First-principles data

MnS in I-4m2, +1% biaxial strain in the (001) plane by HSE06 -> max. atomic spin moment m$_s$ 4.382 Bohr magnetons; vs observed: unstrained MnS (α, Fm-3m): ordered moment 5 μB (for Mn, 4.2 K)
VNbO$_4$ in Pmma, No. 51 by HSE06 -> max. atomic spin moment m$_s$ 1.159 Bohr magnetons